| Crystal | Symmetry | System | Theory | Remark | Density of states within about 0.2 eV of the Fermi level [states/eV per atom] |
|---|---|---|---|---|---|
| PdAgCuIn | P3m1 | (11-20) face, 6.1 Å thick film | PW91 | doubtful | 0.357 |